Crystal  Case  Functional  Remark  Result
transition state in the aqueous cleavage of the Sc-N bond of Sc(OH)2(H2O)-NHSc(OH)2(H2O) (a cluster model of ScN) by water  3 further explicit waters, in pure water, hydrolysis; at this point: Sc-N breaks and H transfer  ωB97M-V/SMD//B3LYP-D4  -  WBI of the Sc–N bond to the leaving group 0.13; IAO charge on the central Sc atom 1.36 e; IAO charge on the leaving N -1.02 e
Mo((CH3)3CN)2(N(CH3)2)2 adsorbed on Mo(110) precovered with 3.4 N(CH3)2 per nm²  1.75 nm² cell  rev-vdW-DF2  this method missed its lab check on clean surfaces  adsorption energy (negative values indicate binding) -0.53 eV
amorphous In-Zn mixed oxide with a molar In-to-Zn ratio of 1:3  H on metal at an O vacancy holding one H (charge -1; with two electrons trapped on metals)  LAK on r2SCAN geometries  such values missed their lab check, which had only other elements; a learned potential made the glass; most sites may ionize in a larger cell; some sites include a lasting rearrangement of the glass; most sites are probably less stable than at charge +1  ²H C_Q magnitude (mean of 9 sites) 0.067 MHz; ²H nuclear quadrupole coupling constant C_Q (absolute value, minimum over 9 sites) 0.042 MHz; ²H nuclear quadrupole coupling constant C_Q (absolute value, maximum over 9 sites) 0.085 MHz; ²H C_Q magnitude std. dev. (1σ, 9 sites) 0.013 MHz; size of the quadrupole coupling C_Q of ²H (mean over the 4 sites where it's bonded to 1 In and 1 Zn) 0.072 MHz; size of the quadrupole coupling C_Q of ²H (mean over the 4 sites where it's bonded to 2 Zn) 0.064 MHz
solid Co(C8H12)(C9H7) (C8H12 has SMILES CC1=C(C)C(C)=C1C, C9H7 has SMILES c1cc[c-]2cccc2c1)  molecular crystal, space group P21, 2 formula units per primitive cell  r2SCAN+rVV10//rev-vdW-DF2  the same calculation in rev-vdW-DF2 missed its lab check on differences between like compounds  static sublimation energy without vibrational contributions 110.3 kJ/mol; molar enthalpy of sublimation at T = 298 K 104.5 kJ/mol
substrate-free HfO₂ film 2 cation layers thick, cut parallel to the (110) plane of the tetragonal P42/nmc crystal  indexing cell: 3.6 × 3.6 × 5.2 Å, in-plane lattice: relaxed, reference area: as cut, surfaces: bare, symmetry: fixed  one-shot HSE06 on r2SCAN+rVV10 orbitals and geometries  not checked against measurements; the film left that phase as it relaxed, and what it became depends on the search; the k-mesh can miss a band edge  ionisation energy (mean of both faces) 6.75 eV; Eea averaged over the two sides 3.18 eV; calculated E_gap (counting any surface states) 3.57 eV
methylated amorphous SiO2 (a model of SiOCH), with 2.8 Si-CH3 and 1.4 OH per nm², carrying the product of O-H* + MoO2Br2 → O-MoO2Br* + HBr  H2 adsorbed, 1.45 nm² cell, gas at 10 Pa  transition-state theory on optB88-vdW//r2SCAN+rVV10  not checked against measurements; one patch of a glass that a learned potential made; the slab may have a lower form  log10(θ) at adsorption-desorption equilibrium for the intact molecule, 250 °C, reactions ignored -7.1
third transition state in the aqueous cleavage of the Si-Si bond of SiH(OSiH3)(SiH3)-SiH3 (a cluster model of silicon's native oxide) by water  3 further explicit waters, in pure water, associative path; at this point: Si-Si breaks and 2 H transfers  B3LYP-D4/C-PCM  -  d(Si–Si) for the bond to the leaving group 3.416 Å; absolute value of the imaginary frequency 72 cm^-1
substrate-free ZrO₂ film 6 cation layers thick, cut parallel to the (101) plane of the tetragonal P42/nmc crystal  orientation referred to a 3.6 Å × 3.6 Å × 5.2 Å cell, uncovered faces, each 45 Å² cell containing 2 Al in place of central-layer Zr plus 1 O vacancy  PBEsol on r2SCAN+rVV10 geometries  not checked against measurements; the doped film is only metastable  E_sol(Al) w.r.t. α-Al₂O₃ and monoclinic ZrO₂ 1.141 eV per Al; absolute change in vacuum-level offset upon doping 0.08 eV
polar o-ZrO₂ co-doped with cation-site Y (12.5%) and anion-site F (6.25%)  fully relaxed, one Zr₂₈Y₄O₆₀F₄ SQS, uniform switching through the tetragonal P4_2/nmc structure  r2SCAN+rVV10  the tetragonal structure is distorted  mean anion shift relative to the cation sublattice 0.554 Å; anion effective charge Z_eff averaged over its displacement -1.84 e
gas-phase reaction HN(CH3)2 + cyclo[OSiH2OSiH2] → CH3N(CH3)SiH2OSiH2OH  second reactant: a molecular model of a siloxane ring of two Si; surface modeled: silica  transition-state theory with Eckart tunneling on PW6B95-D3(BJ)//ωB97X-D3(BJ)  not checked against measurements; overstated, as the saddle lies below the reactants  log₁₀ of the second-order rate constant (cm³ molecule⁻¹ s⁻¹) in the infinite-pressure limit at 100 °C -16.2; log₁₀ of the second-order rate constant (cm³ molecule⁻¹ s⁻¹) in the infinite-pressure limit at 200 °C -15.8; log₁₀ of the second-order rate constant (cm³ molecule⁻¹ s⁻¹) in the infinite-pressure limit at 300 °C -15.5; log₁₀ of the second-order rate constant (cm³ molecule⁻¹ s⁻¹) in the infinite-pressure limit at 400 °C -15.3
gas-phase reaction TaCl(NMe2)4 → TaCl(NMe2)3 + NMe2  -  ωB97M-V//PBE0-D3(BJ)  not checked against measurements  bond dissociation energy at 298 K (as an enthalpy) 288.4 kJ/mol; Gibbs free energy of reaction at 298 K and 1 bar 228 kJ/mol; Gibbs free energy of reaction at 500 K and 1 bar 188 kJ/mol; Gibbs free energy of reaction at 700 K and 1 bar 148 kJ/mol
free-standing (110) film of 16 cation layers cut from zinc blende (F-43m) GaN  pristine surface, indexed using lattice parameters 4.5, 4.5 and 4.5 Å  one-shot HSE06 on r2SCAN+rVV10 orbitals and geometries  this method missed its lab check; the k-mesh can miss a band edge  mean bulk-based ionization potential (IP) of the top and bottom surfaces 6.69 eV